First-principles data

amorphous In-Ga-Zn oxide (In:Ga:Zn = 3:1:2), O atom (bonded to 2 In and 1 Ga; 3.05 Å from the defect) at an O vacancy holding two H (charge 0; as two H on metals; the missing O was bonded to 2 In and 1 Ga; nearest metals Ga at 1.8 Å, In at 2.1 Å, In at 2.4 Å, Ga at 3.4 Å and Zn at 3.5 Å) by HSE06 on r²SCAN geometries (remark: such values missed their lab check; a learned potential made the glass) → ¹⁷O quadrupole coupling C_Q (eQV_zz/h) 5.38 MHz
decomposition of surface-bound CH3NHCHC to surface-bound CH2NHCHC and hydrogen adatom on Ni(111) by harmonic transition-state theory on RPBE//rev-vdW-DF2 → log₁₀ of the forward rate constant kf (s⁻¹) at 200 °C 6.2, log₁₀ of the forward rate constant kf (s⁻¹) at 300 °C 7.5, log₁₀ of the forward rate constant kf (s⁻¹) at 400 °C 8.4, 300 °C reverse rate constant per site at unit coverages, log10(k/s⁻¹) 8.3
a-InGaZnO4 (cooling rate 3 K/ps), O vacancy (charge +1; the missing O was bonded to 1 Ga and 3 Zn; nearest metals Ga at 1.8 Å, Zn at 2.1 Å, Zn at 2.9 Å, Zn at 3.1 Å and Ga at 3.3 Å) by HSE (remark: not checked against measurements; a learned potential made the glass; it may ionize in a larger cell) → energy relative to the average of the two neighboring charge states (positive if this form is never stable) 0.62 eV
the aqueous equilibrium [Ce(SO4)2(H2O)5] ⇌ [Ce(SO4)2(OH)(H2O)3]⁻ + H2O + H⁺, ligand, in any protonation state: sulfate by r²SCAN-D4/SMD//B3LYP-D4 with 12 explicit outer waters (remark: the same calculation in ωB97M-V/SMD missed its lab check; the method's mean absolute error on like measurements is 2.6 log units) → pK_a at 25 °C 2.7
ordered ZrSb0.5P0.5 (space group P63/mmc, no. 194), geometry optimized at the r²SCAN level by r²SCAN → a-axis ρ₀λ figure of merit in the constant-mean-free-path approximation 34.8 ×10⁻¹⁶ Ω m², ρ₀λ product along c (constant mean free path approximation) 46.9 ×10⁻¹⁶ Ω m², constant-mean-free-path ρλ (harmonic mean over the three principal axes) 38.0 ×10⁻¹⁶ Ω m²
Br adsorbed on clean Au(100), coverage 3.0 nm⁻², cell area 1.34 nm² by RPBE//r²SCAN+rVV10 (remark: r2SCAN+rVV10 missed its lab check on level shifts) → surface work function 5.32 eV, modification-induced work function change, ΔΦ 0.47 eV
a-InGaO (In:Ga = 1:1), In atom (bonded to 6 O; 2.80 Å from the defect) at an O vacancy holding one H (charge -1; as H on metal; the missing O was bonded to 3 In and 1 Ga; nearest metals Ga at 1.7 Å, In at 1.8 Å, In at 2.5 Å, Ga at 3.6 Å and Ga at 3.7 Å) by r²SCAN (remark: not checked against measurements; a learned potential made the glass; metals trap two of the electrons, and in HSE06 such forms are almost never as stable as charge +1; without the cell's charged background, about 0.2 eV higher per unit of positive charge; with the core hole its sign may differ) → initial-state In 1s core-level binding energy shift relative to the In average in the defect-free film -0.02 eV, initial-state ΔBE(In 1s) vs. the same atom without the defect 0.19 eV
GeSi3 (space group P-4m2), interstitial Pt, an ordered alloy by HSE (remark: a lower state may be missing; a further charge may be stable; this method missed its lab check) → only stable charge state 0.00 e
dissociation of Si(CF3)F2 into Si(CF3)F and F in the gas phase by PBE0-D3(BJ)//ωB97X-D3(BJ) (remark: not checked against measurements) → BDE at 0 K 5.05 eV
glassy La2Si2O7, reaction Si-O + H2O → Si-OH + H-O of one molecule with one Si-O bond, at one 1.6 Å bond picked as typical, with the attacked Si bonded to 4 O, and the leaving O to 1 Si and 2 La at angles of 124° and 134° to the bond, before the molecule comes by r²SCAN+rVV10 (remark: a learned potential made the glass) → attacked-Si Bader charge 3.22 e, Bader effective charge of the departing O atom -1.55 e
partially Br-substituted Si(111):H (one H per top Si atom, 2.6 H nm⁻² exchanged for Br), reaction H(surface) + HBr(g) → Br(surface) + H2(g), cell area 1.15 nm² by rev-vdW-DF2//r²SCAN+rVV10 (remark: r2SCAN+rVV10 missed its lab check on metals) → mean energy of reaction for building up this coverage from zero -0.96 eV, ΔEr averaged over the coverage interval starting at 0.9 nm⁻² and ending at this coverage -0.95 eV
a-In–Ga–Zn–O with cation ratio In:Ga:Zn = 3:2:1, In atom (bonded to 5 O; to 6 O without the defect; 3.15 Å from the defect) at interstitial H (charge +1; as a hydroxyl; nearest metals Ga at 2.4 Å, Zn at 2.5 Å, Ga at 3.1 Å, In at 3.2 Å and Zn at 3.7 Å) by LAK on r²SCAN geometries (remark: such values missed their lab check, which had only other elements; a learned potential made the glass) → ¹¹⁵In C_Q 236 MHz
SiMe2Cl2 adsorbed on fluorinated α-Al2O3(0001), with 15.3 bridging F per nm², molecular adsorption, coverage 0.73 nm⁻² by r²SCAN+rVV10 (remark: not checked against measurements) → ΔE_ads (negative means binding) -0.33 eV
Si-O bond cleavage in SiF3-OB(OH)2 (a borosilicate glass cluster model) by F⁻ in aqueous solution, associative pathway, 3 additional explicit waters, etchant concentration 1 mol/L by LC-ωPBE-D3(BJ)/SMD//B3LYP-D4 (remark: this method missed its lab check) → Gibbs energy of activation at 25 °C taken as the largest increase from the reactants or any preceding minimum 31.3 kJ/mol, log10 of the pseudo-first-order Eyring rate constant per bond in s⁻¹ at 25 °C and 1 mol/L etchant 7.3
zinc-blende SiGe (space group F-43m), interstitial H next to interstitial O, an ordered alloy, charge 0, spin 1/2, about Cs symmetry, nucleus: Ge with 3 Si at 2.38 to 2.39 Å and 1 O at 2.60 Å, with the most spin by r²SCAN on HSE06 geometries (remark: this charge is never the stable one) → net unpaired spin inside the atomic Voronoi polyhedron 0.428 electrons
H transfer to the surface, AlH2(N(CH3)2)* → AlH(N(CH3)2)* + H*, on W(110) by rev-vdW-DF2 (remark: this method puts whole depositions too far uphill) → surface reaction energy ΔE, each adsorbate in its own cell -0.20 eV
H adsorbed on clean Rh(111), coverage 4.0 nm⁻², reaction 1/2 H2(g) → H(surface), cell area 0.75 nm² by RPBE//r²SCAN+rVV10 (remark: r2SCAN+rVV10 missed its lab check; r2SCAN+rVV10's magnetism here may be an artefact) → mean energy of reaction for building up this coverage from zero -0.37 eV, ΔEr averaged over the coverage interval starting at 1.3 nm⁻² and ending at this coverage -0.37 eV
hydroxylated MgO(111), with 13.1 bridging OH per nm², band of the bend of OH bonded to three Mg and Mo (the higher in wavenumber of 2 such; one mode per cell) at the reacting site after the step O-H* + MoO2Cl2 → O-MoO2Cl* + HCl, simulation cell of 0.9 nm² by GGA-PBEsol (remark: not checked against measurements; the product may have lower forms; rough, from few k-points) → absolute IR intensity A per cell (E ∥ surface, both directions summed) 43 km/mol
gas-phase reaction HfCp(NMe2)3 + H2O → Hf(NMe2)3(OH) + CpH by transition-state theory on ωB97M(2)//PBE0-D3(BJ) (remark: not checked against measurements; the barrier from the reactants' complex may be much higher) → log10 of the reaction frequency per molecule (s⁻¹) in 100 Pa of co-reactant at 200 °C -6.8, log10 of the reaction frequency per molecule (s⁻¹) in 100 Pa of co-reactant at 300 °C -5.2, log10 of the reaction frequency per molecule (s⁻¹) in 100 Pa of co-reactant at 400 °C -4.1
a-In–Ga–Zn–O with cation ratio In:Ga:Zn = 1:3:2, O atom (neighbours Ga at 1.80 Å (which has 3 O), Zn at 1.92 Å (4 O), Ga at 1.95 Å (5 O); 2.48 Å from the defect) at an O vacancy (charge +1; the missing O was bonded to 2 In, 1 Ga and 1 Zn; nearest metals In at 1.7 Å, Ga at 1.8 Å, Zn at 2.6 Å, In at 2.6 Å and Ga at 3.7 Å) by LAK on r²SCAN geometries (remark: not checked against measurements; a learned potential made the glass; this form is never the stable one in HSE06) → isotropic component of the ¹⁷O hyperfine tensor -23.5 MHz, smallest-magnitude principal value of the ¹⁷O hyperfine tensor -10.7 MHz, intermediate-magnitude principal value of the ¹⁷O hyperfine tensor -11.0 MHz, principal value of A(¹⁷O) with the largest magnitude -48.7 MHz
metathesis reaction MoO2F2 + AlCl3 → MoO2ClF + AlCl2F in the gas phase by collision theory for hard spheres 5 Å across (remark: not checked against measurements; no saddle was found, and the real rate may be far lower) → log10 of the upper-bound bimolecular rate constant in cm³/(molecule·s) at 100 °C (high-pressure limit) -9.6, log10 of the upper-bound bimolecular rate constant in cm³/(molecule·s) at 200 °C (high-pressure limit) -9.5, log10 of the upper-bound bimolecular rate constant in cm³/(molecule·s) at 300 °C (high-pressure limit) -9.5, log10 of the upper-bound bimolecular rate constant in cm³/(molecule·s) at 400 °C (high-pressure limit) -9.5
wz-CoO(0001) with 5.7 bridging OH nm⁻², as a model of the native oxide on cobalt, reaction MoCl5 → MoCl4* + Cl* at a full inhibitor layer of acetic acid (bound by AcOH + OH* → C2H3O2* + H2O; 5.7 per nm²), supercell area 1.40 nm², p_gas = 10 Pa by transition-state theory on rev-vdW-DF2//r²SCAN+rVV10 (remark: not checked against measurements; a higher saddle may lie on the way; a surface atom is drawn up, over an unknown barrier; from a constrained structure, not a true saddle; its electronic state is in doubt; the adsorbed precursor is ionized, so this holds only at about one per cell; the constraint may raise the top; this method nearly closes the oxide's gap; with estimated vibrations) → log10(net TOF / s⁻¹) at 250 °C, without competing reactions -20.7, log10(net TOF / s⁻¹) at 400 °C, without competing reactions -16.2, log10(net TOF / s⁻¹) at 550 °C, without competing reactions -13.4
gas-phase electron–BrF5 collision process yielding the BrF4⁺ fragment ion, a neutral F atom and 2 free electrons by PBE0-D3(BJ)//ωB97X-D3(BJ) (remark: not checked against measurements) → thermodynamic threshold (T = 0 K) 13.18 eV
SiH3Cl adsorbed on Si-terminated NiSi2(111) precovered with 3.3 (EtCp) per nm², A = 1.54 nm² by rev-vdW-DF2 (remark: this method missed its lab check on clean surfaces; the layer has a lower arrangement that the search missed; the search may have missed a lower arrangement of the layer; the clean surface's cell may differ in width) → change in adsorption energy relative to the clean surface (positive = weaker binding) -0.04 eV